DFT results

| formula | symmetry | method | electron effective mass [m₀] |
|---|---|---|---|
| Ga1 Lu1 Te3 | Cmc2_1 | r²SCAN+rVV10 | 0.26 |
| Al3 Br1 Hg3 I2 S3 | P31m | optB88-vdW | 0.25 |